1. shorted capacitor of polar (Pca21) Hf0.5Zr0.5O2 (001) on Ti-ended TiN(111) and under W(110), 8 cation planes thick, ordered alloy, rock-salt TiN and bcc W strained to fit the film, abrupt single-domain model, polarization counted from cubic fluorite, polarized away from the top interface: r2SCAN+rVV10 (remark: not checked against measurements; the film became distorted at an interface) out-of-plane polarization in the film's middle as a share of the bulk's 82 %
2. gas-phase dissociative electron attachment e⁻ + Ta(NMe2)5 → Ta(NMe2)4 + NMe2⁻: r2SCAN-D4//ωB97X-D3(BJ) (remark: not checked against measurements) thermochemical threshold energy at 0 K 2.40 eV
3. an isolated pair of neutral Pd and Ir atoms, lowest electronic state found, head-on collision, by centre-of-mass energy: scalar-relativistic ωB97M-V (remark: not checked against measurements; lacks spin-orbit coupling, which matters here) distance of closest approach (at 1 eV) 1.931 Å, distance of closest approach (at 3 eV) 1.836 Å, distance of closest approach (at 10 eV) 1.659 Å, distance of closest approach (at 30 eV) 1.448 Å, distance of closest approach (at 100 eV) 1.195 Å
4. otherwise clean GaN(10-10), reaction In(CH3)3(g) + NH2* → NH(In(CH3)2)* + CH4(g) (exchange with a surface group; the two bonds swap partners) at a surface Ga atom, a neighbouring N bears H, 1.32 nm² cell: HSE06-D3(BJ)//r2SCAN+rVV10 (remark: not checked against measurements; a lower path may exist; other bonds change too) activation barrier (from the start of the path) 2.05 eV, transition-state energy (relative to the separated reactants) -0.02 eV, reverse barrier (from the adsorbed products) 2.51 eV
5. non-crystalline SiO2 with 4.1 surface OH groups per square nanometer, reaction O-H* + RuCp2 → O-Ru(C5H5)* + CpH (RuCp2 = bis(cyclopentadienyl)ruthenium) at a full inhibitor layer of (dimethylamino)trimethylsilane (bound by SiMe3(NMe2) + H* → SiC3H9* + C2H7N; 2.8 per nm²), less one molecule per cell,, 1.45 nm² supercell: optB88-vdW//r2SCAN+rVV10 (remark: not checked against measurements; one patch of a glass that a learned potential made; the slab has a lower form) transition-state energy (relative to the separated reactants) 1.26 eV, activation barrier (from the adsorbed state) 2.16 eV, shift of the transition-state energy by the inhibitor (inhibited less uninhibited surface, each at its best site) 1.01 eV, reaction energy (from the separated reactants to the adsorbed products) 0.23 eV, reaction energy (from the separated reactants to the separated products) 1.83 eV
6. gaseous aluminium trifluoride (AlF3), Al atom (bonded to 3 F), molecule in isolation: RPBE ΔSCF on r2SCAN+rVV10 geometries (remark: its lab check passed, but lacked some of these elements) core-level Al 2p3/2 binding-energy shift (relative to Al bonded to 3 Cl in gaseous AlCl3) 0.96 eV
7. the aqueous conversion of [MoO2(C2H3O2)(C2H4O2)(OH)(H2O)] (distorted octahedral, singlet, ligand bound by 2 carboxyl O, protonated at carboxyl O) to [MoO2(C2H3O2)(C2H4O2)(OH)] (octahedral, singlet, ligand bound by 3 carboxyl O, protonated at carboxyl O), balanced by liquid water; ligand, in any protonation state: acetate: ωB97M-V/SMD//B3LYP-D4 with no outer waters (remark: not checked against measurements) standard Gibbs energy change at 25 °C -13.2 kJ/mol
8. Al3Sc [Pm-3m], Mn migration by the vacancy mechanism, on Al's site, paired with a vacancy of Al: optB86b-vdW on r2SCAN geometries (remark: the same calculation in r2SCAN missed its lab check) activation energy of diffusion at a fixed vacancy concentration 1.33 eV
9. HfZrO4 [No. 7], complex formed by H at an interstitial site and a vacancy on the Zr sublattice, polar orthorhombic phase, alternating Hf and Zr (001) layers, charge state -3, C1 symmetry: r2SCAN bond length H-O (at the defect) 0.967 Å, distance H···O (to the nearest acceptor that the defect's H faces) 2.323 Å, net spin moment 0 μB
10. β-Si3N4, S incorporated on the N sublattice, isotropic average, defects of charge +1 at the N(2c) site on the C3 axis, excluding scattering by free carriers: r2SCAN + T-matrix and Boltzmann transport (remark: this method missed its lab check on dopants that give free carriers; the defect's scattering is probably a little low; this method makes the pure crystal's conductivity far too high) lattice thermal conductivity at 300 K (1e17 defects/cm³) 205 W/(m K), lattice thermal conductivity at 300 K (1e18 defects/cm³) 202 W/(m K), lattice thermal conductivity at 300 K (1e19 defects/cm³) 185 W/(m K), lattice thermal conductivity at 300 K (1e20 defects/cm³) 124 W/(m K), lattice thermal conductivity at 300 K (1e21 defects/cm³) 57.9 W/(m K)
11. Ta2N [No. 162], Cl at an interstitial site, Cl at its most stable position, relative to Cl2 gas: r2SCAN+rVV10 on rescaled r2SCAN geometries (remark: not checked against measurements; the lowest interstitial has a host atom off its site, which may take a high barrier to reach) solution energy (without zero-point energy) 5.15 eV, solution energy (with zero-point energy from r2SCAN) 5.20 eV
12. asymmetric 44.4° grain boundary (1 -11 5)/(-1 -1 1) (Σ21) in fluorite PtAl2: r2SCAN + Landauer transport (remark: this method missed its lab check on pure metals' clean boundaries) specific resistance 0.999 fΩ m², mean electron reflection probability (incident from the (1 -11 5) grain) 47.7 %, mean electron reflection probability (incident from the (-1 -1 1) grain) 48.3 %, Landauer conductance per area 0.4805 ×10¹⁵ S/m²
13. reaction Al(CH3CH(CH2)CH3)2(CH2CHCH2)* → Al(CH3CH(CH2)CH3)(CH2CHCH2)* + CH3CH(CH2)CH3* on Al/Co-terminated CoAl(110): harmonic transition-state theory on r2SCAN+rVV10//rev-vdW-DF2 (remark: the same calculation in rev-vdW-DF2 missed its lab check on barriers; a bond is so stretched that an adsorbate may be little more than its pieces; the program warned about an electronic state; the slab's lower magnetic state isn't used) log10 of the forward rate constant in s⁻¹ (200 °C) 9.4, log10 of the forward rate constant in s⁻¹ (300 °C) 9.8, log10 of the forward rate constant in s⁻¹ (400 °C) 10.1
14. a-InGaZnO4 (low density, 5.53 g/cc), O atom (bonded to 1 In, 1 Ga and 1 Zn; 3.48 Å from the defect) at an O vacancy (charge +2; the missing O was bonded to 2 In and 1 Zn; nearest metals Zn at 2.8 Å, In at 2.9 Å, Zn at 3.2 Å, In at 3.3 Å and Ga at 3.6 Å): LAK on r2SCAN geometries (remark: such values missed their lab check; a learned potential made the glass) quadrupole coupling C_Q of ¹⁷O 4.47 MHz
15. asymmetric 35.4° grain boundary (1 -4 1)/(-11 -4 5) (Σ27) in bcc Ta: PBEsol + Landauer transport (remark: the same calculation in r2SCAN missed its lab check) specific resistance 0.811 fΩ m², mean electron reflection probability (incident from the (1 -4 1) grain) 59.5 %, mean electron reflection probability (incident from the (-11 -4 5) grain) 59.0 %, Landauer conductance per area 0.7300 ×10¹⁵ S/m²
16. B3 AlP, N incorporated on the P sublattice, neutral charge state: HSE06 on-site force constant of N (in any direction) 12.6 eV/Å²
17. Al3Ni [No. 62], vacancy on the Ni sublattice: r2SCAN + dilute-defect thermodynamics (remark: not checked against measurements) effective formation energy at low temperature (stoichiometric crystal) 1.12 eV
18. slab model of the orthorhombic Pca21 ZrO2 (010) surface (free-standing, 8 cation layers), top and bottom surfaces each with 2 adsorbed H2O per 27 Å² cell, polar direction c: HSE06 on r2SCAN+rVV10 geometries (remark: this method missed its lab check; sensitive to the arrangement of H; the k-mesh can miss a band edge) ionisation energy (from the bulk band edge, mean of both faces) 7.97 eV
19. SiHF3(ads) → SiF3(ads) + H(ads) on CoSi(100) with mixed Co/Si termination: harmonic transition-state theory on optB88-vdW//rev-vdW-DF2 (remark: the same calculation in rev-vdW-DF2 missed its lab check on barriers) log10 of the forward rate constant in s⁻¹ (200 °C) 11.5, log10 of the forward rate constant in s⁻¹ (300 °C) 11.8, log10 of the forward rate constant in s⁻¹ (400 °C) 12.1, log10 of the backward rate constant in s⁻¹ (300 °C, per site at unit coverages) 10.9, log10 of the reaction probability per collision from the gas (300 °C) 0.0
20. 4H-SiC, Au incorporated on the C sublattice, 4H, hex. C site, net charge +3, 1E+20 defects/cc, excl. free-carrier scattering, orientation avg.: HSE06 (partly with r2SCAN force constants) + T-matrix and Boltzmann transport (remark: the same calculation in r2SCAN missed its lab check on dopants that give free carriers; the defect's scattering is probably a little low; from a small supercell, whose images affect the defect strongly) lattice thermal conductivity at 200 K 161 W/(m K), lattice thermal conductivity at 400 K 113 W/(m K), lattice thermal conductivity at 600 K 86.5 W/(m K)
21. the gas-phase reaction CH3CH2CCH → CH2CCH + CH3: a collision-limit estimate on ωB97M-V//PBE0-D3(BJ) with Lindemann falloff (remark: not checked against measurements) log10 of an upper bound on the rate constant in s⁻¹ (300 °C, in 100 Pa of N2) -11.5
22. V_O–H complex near the a-HfO2/a-InGaZn4O7 interface, 2.7 Å into the a-InGaZn4O7 from interface 1: r2SCAN (remark: one site in one model; the passivant doesn't stay bonded at the defect; this method missed its lab check) O-H bond length (charge state +3) 0.970 Å, harmonic O-H stretch wavenumber (charge state +3) 3654 cm-1, anharmonic O-H stretch wavenumber (charge state +3) 3450 cm-1, harmonic O-D stretch wavenumber (charge state +3) 2660 cm-1, anharmonic O-D stretch wavenumber (charge state +3) 2552 cm-1
23. α-Ga2O3 [No. 167], Sn incorporated on the Ga sublattice, q = +1, defect density 1×10²⁰ cm⁻³, without phonon-carrier scattering, orientational average: HSE06 (partly with r2SCAN force constants) + T-matrix and Boltzmann transport (remark: the same calculation in r2SCAN missed its lab check on dopants that give free carriers) lattice thermal conductivity at 300 K (with only the defect's mass change) 14.2 W/(m K)
24. amorphous SiOC (9 at.% C, no H, modeled as Si42C10O64), one H2O molecule, at rest in the deepest energy well of a single cell, centered 2.29 Å from the closest atom of the undisturbed matrix, with a closest contact of 1.96 Å between O and Si: r2SCAN+rVV10 (remark: the glass is a bond-switching model; for the intact gas, which may also react with the glass) harmonic wavenumber of the guest with the glass held still (7th highest mode) 320 cm-1, harmonic wavenumber of the guest with the glass held still (8th highest mode) 240 cm-1, harmonic wavenumber of the guest with the glass held still (9th highest mode) 140 cm-1
25. amorphous In-Ga-Zn oxide (In:Ga:Zn = 1:4:1), metal with a share of the trapped electrons at an O vacancy (charge 0): LAK ΔSCF on r2SCAN geometries (remark: not checked against measurements; a learned potential made the glass; some sites include a lasting rearrangement of the glass) core-level Ga 2p binding-energy shift (relative to its element's mean in the defect-free film, mean over 13 sites where that is Ga) -0.29 eV, core-level Ga 2p binding-energy shift (relative to its element's mean in the defect-free film, lowest of 13 sites where that is Ga) -0.98 eV, core-level Ga 2p binding-energy shift (relative to its element's mean in the defect-free film, highest of 13 sites where that is Ga) 0.11 eV, scatter (1σ) of the core-level Ga 2p binding-energy shift (over 13 sites where that is Ga) 0.27 eV, core-level Ga 2p binding-energy shift (relative to its element's mean in the defect-free film, mean over the 9 sites where it's bonded to 3 O) -0.28 eV, core-level Ga 2p binding-energy shift (relative to its element's mean in the defect-free film, mean over the 4 sites where it's bonded to 4 O) -0.30 eV
26. α-Al2O3 [No. 167], P incorporated on the O sublattice, net spin moment: 0 μB for charge +1, 1 μB for charge 0: HISS (remark: a lower electronic state was found; such values missed their lab check) relaxation energy (charge +1, from the geometry of charge 0) 2.13 eV, relaxation energy (charge 0, from the geometry of charge +1) 3.45 eV
27. HfO2 with an amorphous structure, one Ne atom, most stable site in a single supercell, center 2.29 Å from the nearest unperturbed host atom, shortest guest–host distance d(Ne–O) = 2.43 Å: r2SCAN+rVV10 (remark: not checked against measurements; a learned potential made the glass) solution energy (from the free gas, negative if bound) 0.31 eV, zero-point correction to the solution energy 0.03 eV
28. 5-layer stack of MoS2 in AbA BcB CaC BcB CbC stacking, stacking order: bottom → top, anions: uppercase: HSE06-D3(BJ) on r2SCAN+rVV10 geometries (remark: not checked against measurements) electrostatic potential step (vacuum above minus below) -50.9 mV, out-of-plane 2D polarization (positive upward) -0.451 pC/m
29. cyclo[CH(SiH2)CHCHCHCH] in the adsorbed state on the silicon-terminated (10-11) facet of the hexagonal polymorph of MoSi2: r2SCAN+rVV10//rev-vdW-DF2 (remark: the same calculation in rev-vdW-DF2 missed its lab check) formation energy (against SiH4(g), CH4(g) and H2(g)) 4.81 eV
30. body-centered cubic Mo, diffusion of the Ta_Mo-V_Mo complex, path: the lowest for long-range travel: RPBE (remark: a rival form or path lies close; the same calculation in PBEsol missed its lab check) lowest principal value of the saddle's elastic dipole less the ground state's orientation average (positive if it expands the crystal) -3.8 eV, middle principal value of the saddle's elastic dipole less the ground state's orientation average (positive if it expands the crystal) 2.2 eV, highest principal value of the saddle's elastic dipole less the ground state's orientation average (positive if it expands the crystal) 2.9 eV
31. the gas-phase dissociative electron attachment e⁻ + AlH2(NMe2) → AlH2 + NMe2⁻: CCSD(T)//ωB97X-D3(BJ) (remark: not checked against measurements) thermochemical threshold energy at 0 K 3.62 eV
32. otherwise H-covered Si(001)-2×1, with one Ga atom as the first atom's partner in its dimer, reaction Cl* + H* → HCl(g) (recombinative desorption) at neighbouring atoms of two dimers in one row (Si-Cl and Si-H), no H on Ga, 2.36 nm² cell: rev-vdW-DF2//r2SCAN+rVV10 (remark: not checked against measurements) reaction energy (to the separated products) 3.01 eV, reaction energy (to the adsorbed products, before desorption) 2.74 eV, desorption energy of the gaseous product 0.27 eV